[DFT (r2SCAN)] C14 Laves phase NbFe2 (P6_3/mmc): ρ × λ (worst axis) = 16.3 ×10⁻¹⁶ Ω m², spin polarization of the current = 10 %